DFT results

| crystal | theory | remark | relative energy E_rel (reference: P4322 ordering) [meV/atom] |
|---|---|---|---|
| zinc-blende Si₀.₅Ge₀.₅ | HSE06 | doubtful: two programs disagree under PBEsol | 4.975 |